{"formula": "O5TiW", "sg": "Pmn2_1, no. 31", "xc": "LDA", "calculated band gap [eV]": 0.85}
{"formula": "ordered CoGe0.25Si0.75", "sg": "R3, no. 146", "case": "at 8 GPa", "xc": "PBE", "calculated band gap [eV]": 0.00}